Within r2SCAN+rVV10, cubic Ar(111) grown on monoclinic Zn2V2O7(110), coincidence cell 3 is found to have a work per unit area to separate the interface into two free surfaces of 0.138 J m⁻², a shortest nearest-neighbour distance across the interface of 3.29 Å and an interface dipole of -0.117 eV.

the cubic ZnTe(110)/orthorhombic BaCeO3(001) interface was studied in r2SCAN+rVV10 with HSE06 band edges, where its VBO (ZnTe relative to BaCeO3) equals 2.25 eV and its CBO (ZnTe relative to BaCeO3) equals 0.385 eV.

Ta3Ru in P4/mmm was studied in r2SCAN, where its net spin moment equals 0.00 μB per atom.

Within r2SCAN with HSE06 band edges, Y on AlAs(110) (remark: this method failed a lab check: a barrier's change between two contacts on one III–V crystal; this method failed a lab check: a barrier's change between two nitrides or other such compounds on Si or Ge) is found to have an electron barrier height of 0.456 eV and a hole barrier height of 1.54 eV.

Within r2SCAN+rVV10, cubic ZrN(100) grown on face-centered cubic Ac(100) is found to have a work per unit area to separate the interface into two free surfaces of 1.30 J m⁻², a shortest nearest-neighbour distance across the interface of 2.92 Å and a ΔΦ (ZrN relative to Ac) of -0.565 eV.

Within r2SCAN, MnTi3N4 in Pm-3m is found to have a cell volume per atom of 9.4 Å3/atom.

Within HSE06 + spin-orbit coupling, Zn0.375Cd0.625Se/Zn0.375Mg0.625Se, coherently strained to (001)-oriented Zn0.625Cd0.375Se is found to have a CBO (Zn0.375Mg0.625Se relative to Zn0.375Cd0.625Se) of 0.801 eV, a VBO (Zn0.375Cd0.625Se relative to Zn0.375Mg0.625Se) of 0.569 eV, a theoretical band gap of Zn0.375Cd0.625Se of 1.60 eV and a theoretical band gap of Zn0.375Mg0.625Se of 2.97 eV.

TaN(10-11) [P-62m] grown on cubic HfO2(110) was studied in r2SCAN+rVV10 (remark: this method failed a lab check: work of separation), where its work per unit area to separate the interface into two free surfaces equals 2.01 J m⁻².

Within r2SCAN, Ir3Sr on amorphous Al2O3 (remark: a learned potential made the glass; this method failed a lab check: effective work function on HfO₂) is found to have an effective work function of the metal on the dielectric of 3.67 eV.

body-centered cubic Mo(111) grown on hexagonal WN(0001), coincidence cell 2 was studied in r2SCAN+rVV10, where its work per unit area to separate the interface into two free surfaces equals 5.80 J m⁻², its shortest nearest-neighbour distance across the interface equals 2.46 Å and its ΔΦ (Mo relative to WN) equals -1.28 eV.

P42/nmc HfO2(001) on P63/mmc BN(0001) was studied in r2SCAN+rVV10, where its work per unit area to separate the interface into two free surfaces equals 0.329 J m⁻², its shortest nearest-neighbour distance across the interface equals 2.92 Å and its interface dipole equals 0.143 eV.

TaVB3 in Cmcm was studied in r2SCAN, where its K0 equals 293 GPa.

Within r2SCAN+rVV10 with HSE06 band edges, the cubic AlAs(110)/cubic ZnSe(110) interface is found to have a VBO (AlAs relative to ZnSe) of 0.566 eV and a CBO (AlAs relative to ZnSe) of 0.205 eV. Experimentally, the interface of ZnSe with AlAs has a valence band offset of 0.4 eV (AlAs's edge is the higher).

Fm-3m LiF(100) on F-43m AlAs(110), fit 2 was studied in r2SCAN+rVV10 with HSE06 band edges, where its VBO (LiF relative to AlAs) equals -6.30 eV and its CBO (LiF relative to AlAs) equals 3.57 eV.

Within r2SCAN+rVV10, scheelite-type CaWO4(001) grown on tetragonal CaO2(001) is found to have a work per unit area to separate the interface into two free surfaces of 0.468 J m⁻², a shortest nearest-neighbour distance across the interface of 2.39 Å and an interface dipole of -0.0536 eV.

Within r2SCAN+rVV10 with HSE06 band edges, monolayer PtTe2 on VTe2 (remark: this method failed a lab check: a barrier's change between two contacts, against spectra) is found to have an electron barrier height of 0.678 eV and a hole barrier height of -0.0273 eV.

Within r2SCAN+rVV10, hexagonal Hf3Al3C5(0001) grown on rhombohedral CuInO2(11-20) is found to have a shortest nearest-neighbour distance across the interface of 1.75 Å and an interface dipole of -0.251 eV.

Within r2SCAN+rVV10 with HSE06 band edges, monolayer antimonene on TaN(100) (remark: the sheet didn't stay whole; this method failed a lab check: a barrier's change between two contacts, against spectra) is found to have an electron barrier height of 0.825 eV and a hole barrier height of 0.644 eV.

PbTiO3/CaSnO3, coherently strained to (001)-oriented GdScO3 was studied in a dielectric-dependent hybrid + spin-orbit coupling, where its VBO (PbTiO3 relative to CaSnO3) equals 1.86 eV, its theoretical band gap of PbTiO3 equals 2.43 eV and its theoretical band gap of CaSnO3 equals 4.93 eV.

P-4m2 AlInAs2(100) [zincblende (110)] on F-43m BN(110) was studied in r2SCAN+rVV10, where its work per unit area to separate the interface into two free surfaces equals 0.251 J m⁻², its shortest nearest-neighbour distance across the interface equals 3.19 Å and its interface dipole equals 0.104 eV.

Within r2SCAN, cubic HfO2 in Fm-3m is found to have a net spin moment of 0.00 μB per atom.

Within r2SCAN, Sc6CoTe2 in P-62m is found to have a ρ of 4.96 g cm⁻³, an energy relative to competing phases of -8 meV per atom, a cohesive energy of 4.41 eV per atom and a N(EF) of 0.68 per eV per atom.

Within r2SCAN+rVV10 with HSE06 band edges, cubic ZnS(110) contacted by monoclinic CuAl(10-1) (remark: this method failed a lab check: a barrier's change between two metals on one substrate) is found to have an electron barrier height of 1.39 eV and a hole barrier height of 2.01 eV.

Within r2SCAN+rVV10, cubic LaRu2(111) grown on cubic NaCl(100), coincidence cell 2 (remark: this method failed a lab check: work of separation) is found to have a work per unit area to separate the interface into two free surfaces of 0.484 J m⁻².

Within r2SCAN+rVV10, the PdTe homobilayer (remark: this method failed a lab check: work of separation) is found to have an energy per unit area required to separate the layers of 0.847 J m⁻².

Within r2SCAN+rVV10 with HSE06 band edges, orthorhombic AlGaN2(100) [wurtzite (11-20)] contacted by face-centered cubic Rh(110), coincidence cell 2 (remark: this method failed a lab check: a barrier's change between two metals on one substrate) is found to have an electron barrier height of 2.29 eV and a hole barrier height of 2.10 eV.

trigonal MgBr2(0001) grown on cubic AlAs(110) was studied in r2SCAN+rVV10, where its work per unit area to separate the interface into two free surfaces equals 0.172 J m⁻², its shortest nearest-neighbour distance across the interface equals 3.73 Å and its interface dipole equals -0.0832 eV.

B1 MgO(100) grown on rock-salt NiO(100) was studied in r2SCAN+rVV10, where its work per unit area to separate the interface into two free surfaces equals 2.64 J m⁻², its shortest nearest-neighbour distance across the interface equals 2.09 Å and its interface dipole equals -1.01 eV.

AgTaO3/CaSnO3 on SrZr0.25Ti0.75O3(001) was studied in a dielectric-dependent hybrid + spin-orbit coupling (remark: this method failed a lab check: barrier for electrons), where its CBO (CaSnO3 relative to AgTaO3) equals 0.363 eV.

L12 TmIn3(100) grown on cubic BaS(100), coincidence cell 2 was studied in r2SCAN+rVV10, where its shortest nearest-neighbour distance across the interface equals 2.77 Å and its interface dipole equals 1.57 eV.

Within r2SCAN+rVV10, a Ta(110)/BeAl2O4(100) stack (remark: this method failed a lab check: a work of adhesion's change between two substrates) is found to have a reversible work per unit area to separate the interface into two free surfaces of 2.01 J m⁻², an effective work of adhesion min(W_sep, 2γ_metal) of 2.01 J m⁻² and a contact angle θ of 107 °.

Pm-3m RuAl(100) on P42/mnm SnO2(100), fit 2 was studied in r2SCAN+rVV10 (remark: this method failed a lab check: work of separation), where its work per unit area to separate the interface into two free surfaces equals 2.72 J m⁻².